titanium silicide TiSi (Pnma), interstitial C (C_i), most stable site, C taken from diamond by RPBE on rescaled r2SCAN geometries (remark: not checked against measurements) -> solution energy without ZPE correction 1.57 eV
hafnium nitride HfN (Fm-3m), fluorine trapped by the nitrogen vacancy, F coordinated by 6 Hf, vacancy formation energy included, F from HF releasing H2, removed N referenced to elemental N by r2SCAN+rVV10 on rescaled r2SCAN geometries (remark: not checked against measurements) -> solution energy without ZPE correction 4.17 eV, ZPE-corrected solution energy (ZPE from r2SCAN) 4.09 eV
TaB2 (P6/mmm), Cu on B's site by DFT-r2SCAN (remark: not checked against measurements; the ideal crystal is unstable in this method) -> solution energy of Cu relative to bulk Cu and bulk B 0.95 eV
TiN (Fm-3m), B trapped at a vacancy of Ti, B next to 3 N, including the vacancy's formation, B taken from B2H6 with release of H2, removed Ti referred to the pure element by DFT-r2SCAN (remark: not checked against measurements) -> solution energy without ZPE correction 4.60 eV, E_sol (with ZPE) 4.30 eV
single La interstitial in amorphous SiO2 containing one OH group for every six Si atoms, charge state +2, EF at midgap, averaged over the lowest-energy site of each cell by r2SCAN+rVV10 on r2SCAN geometries (remark: not checked against measurements; the glass is a bond-switching model; charge or spin leaves the guest in some cells) -> solution energy relative to bulk La -1.62 eV, solution energy relative to a free La atom -5.83 eV
boron-doped amorphous silica (4 B per 15 Si, Si30B8O72 supercell), one Ar atom, lowest-energy interstitial site of one cell, centre 3.22 Å from the nearest pristine host atom, shortest contact with the host Ar···O 3.27 Å by PBE0-D3(BJ) on r2SCAN+rVV10 geometries (remark: not checked against measurements; the glass is a bond-switching model) -> solution energy (relative to the free gas, negative if bound) -0.23 eV
tungsten carbide WC (P-6m2), substitutional Ni on the C site (Ni_C) by RPBE on r2SCAN geometries (remark: not checked against measurements) -> E_sol(Ni), μ_Ni = E_bulk(Ni), μC = E(diamond) 5.42 eV
amorphous SiO_x (x = 1.75) in a supercell of composition Si40O70, one H2 molecule, lowest-energy interstitial site of one cell, centre 3.08 Å from the nearest pristine host atom, shortest contact with the host H···O 2.72 Å by PBE0-D3(BJ) on r2SCAN+rVV10 geometries (remark: not checked against measurements; the glass is a bond-switching model) -> solution energy (relative to the free gas, negative if bound) -0.16 eV
zirconium nitride ZrN (Fm-3m), interstitial Cu (Cu_i) by PBEsol on r2SCAN geometries (remark: not checked against measurements; it pushes an atom of N off its site) -> solution energy of Cu relative to bulk Cu 7.17 eV
extra Co atom in fluorosilicate glass (SiOF) with 7% F, charge state +2, EF at midgap, averaged over the lowest-energy site of each cell by r2SCAN+rVV10 on r2SCAN geometries (remark: not checked against measurements; the glass is a bond-switching model) -> solution energy relative to bulk Co 3.99 eV, solution energy relative to a free Co atom -0.90 eV
Ir (Fm-3m), Mo at a substitutional site (Mo_Ir) by DFT-r2SCAN (remark: not checked against measurements) -> solution energy of Mo relative to bulk Mo -1.29 eV
amorphous-phase HfSiO4, one N2 molecule, lowest-energy interstitial site of one cell, centre 2.74 Å from the nearest pristine host atom, shortest contact with the host N···O 2.69 Å by r2SCAN+rVV10 (remark: not checked against measurements; a learned potential made the glass) -> solution energy (relative to the free gas, negative if bound) -0.04 eV, solution-energy zero-point correction ΔE_ZPE 0.04 eV
Mg-atom interstitial in amorphous SiCN:H film material with hydrogen concentration of 39 at.%, charge state +1, EF at midgap, averaged over the lowest-energy site of each cell by HSE06 on r2SCAN geometries (remark: not checked against measurements; the glass is a bond-switching model; charge or spin leaves the guest in some cells; the glass settled further in some cells) -> solution energy relative to a free Mg atom -0.29 eV
porous organosilicate glass (SiCOH) with two methyl groups to three Si (modelled as Si27C18O45H54), one HF molecule, at one cell's lowest site, centred 2.65 Å from the nearest atom of the undisturbed glass, closest contact H to O 1.66 Å by rev-vdW-DF2 on r2SCAN+rVV10 geometries (remark: not checked against measurements; the glass is a bond-switching model) -> solution energy (relative to the free gas, negative if bound) -0.50 eV
amorphous-phase SiO2, one H2O molecule, lowest-energy interstitial site of one cell, centre 2.69 Å from the nearest pristine host atom, shortest contact with the host H···O 2.06 Å by PBE0-D3(BJ) on r2SCAN+rVV10 geometries (remark: not checked against measurements; a learned potential made the glass) -> solution energy (relative to the free gas, negative if bound) -0.39 eV
intermetallic NiAl (Pm-3m), carbon trapped by the nickel vacancy, 1 Ni and 4 Al around C, counting Ni vacancy formation relative to pure Ni, C chemical potential set by diamond by DFT-r2SCAN (remark: not checked against measurements) -> solution energy without ZPE correction 3.78 eV
amorphous-phase AlN, one Ne atom, lowest-energy interstitial site of one cell, centre 1.57 Å from the nearest pristine host atom, shortest contact with the host Ne···Al 2.26 Å by r2SCAN+rVV10 (remark: not checked against measurements; a learned potential made the glass; bonds of the glass change; counted from a lower form of the glass) -> solution energy (relative to the free gas, negative if bound) 1.23 eV, solution-energy zero-point correction ΔE_ZPE 0.04 eV
intermetallic RuAl (Pm-3m), substitutional Ni on the Ru site (Ni_Ru) by DFT-r2SCAN (remark: not checked against measurements) -> solution energy of Ni relative to bulk Ni and bulk Ru -0.27 eV
an extra Cu atom in hydrogenated amorphous silicon carbide (SiC:H) with 42% H, charge 0, mean over cells' lowest sites by PBEsol on r2SCAN geometries (remark: not checked against measurements; the glass is a bond-switching model) -> solution energy relative to bulk Cu 1.77 eV, solution energy relative to a free Cu atom -2.31 eV
interstitially incorporated Cu in amorphous As2Se3, charge state +1, EF at midgap, averaged over the lowest-energy site of each cell by HSE06 on r2SCAN geometries (remark: not checked against measurements; a learned potential made the glass; the guest binds to a flaw of the glass in some cells) -> solution energy relative to a free Cu atom -3.23 eV
interstitially incorporated Al in amorphous Si4O5N2, charge state +3, EF at midgap, averaged over the lowest-energy site of each cell by DD-PBE0 on r2SCAN geometries (remark: not checked against measurements; a learned potential made the glass) -> solution energy relative to a free Al atom 0.32 eV
intermetallic CuAl2 (I4/mcm), substitutional Au on the Cu site (Au_Cu), element-rich limits at μi = μi(pure element) or where a vacancy formation energy reaches zero, other compounds neglected by optB86b-vdW on r2SCAN geometries (remark: not checked against measurements) -> solution energy of Au under Cu-rich conditions, relative to bulk Au -0.14 eV, solution energy of Au under Al-rich conditions, relative to bulk Au -0.62 eV
fluorinated silica glass (SiOF) at 7 at.% F (simulated as Si36F8O68), one NO molecule, lowest-energy interstitial site of one cell, centre 3.12 Å from the nearest pristine host atom, shortest contact with the host N···O 2.91 Å by PBE0-D3(BJ) on r2SCAN+rVV10 geometries (remark: not checked against measurements; the glass is a bond-switching model; the search can miss sites where the gas takes an electron or reacts) -> solution energy (relative to the free gas, negative if bound) -0.29 eV
titanium carbide TiC (Fm-3m), interstitial Pt (Pt_i) by PBEsol on r2SCAN geometries (remark: not checked against measurements; it pushes an atom of C off its site) -> solution energy of Pt relative to bulk Pt 6.87 eV